* FeCo2Pt, (100) film, ≈7 Å thick, Fe → Ru substitution at the outermost Fe sites: hybrid DFT (HSE06) magnetic moment 1.79 μB/atom
* orthorhombic Y2GaSi2(100) surface (space group Immm), 6.0-Å-thick slab: DFT (r2SCAN) surface energy 1.40 J/m2
* orthorhombic Ti3Co (space group Imm2): SevenNet-0 (machine-learned potential) (remark: doubtful: it relaxed to a cell whose proportions differ from the given one's by over 8%; without LO-TO splitting) highest zone-center phonon 207 cm-1
* orthorhombic HfTiTa2Si2 (space group Fmm2): SG4 density of states within about 0.4 eV of the Fermi level 0.532 states/eV per atom, energy of mixing from TiTaSi and HfTaSi in the I4/mmm structure 11.37 meV/atom
* Pd4Pt4In (space group I4/mmm): DFT (r2SCAN) density of states within about 0.4 eV of the Fermi level 0.951 states/eV per atom, shear modulus (Hill average) 59.85 GPa, Young's modulus (Hill average) 164.0 GPa, elastic constant C11 288.6 GPa, elastic constant C12 149.7 GPa, elastic constant C13 189.6 GPa
* Ti5NbC2N4 (space group P3m1), neutral N vacancy (site 4 of 4), 48-atom cell, from the pure elements: PET-OMat-S (machine-learned potential) formation energy 2.65 eV
* Hf3N4 (space group R-3m), (11-20) surface, 8.5 Å film: DFT (r2SCAN) surface energy 2.38 J/m2
* monoclinic Nb2RhS6 (space group C2/m), sheet, 1L nanosheet: r2SCAN+D3(BJ) mean distance to the nearest neighbour 2.385 Å, height between the outermost atoms 3.655 Å, lattice constant a 3.213 Å, lattice constant b 18.10 Å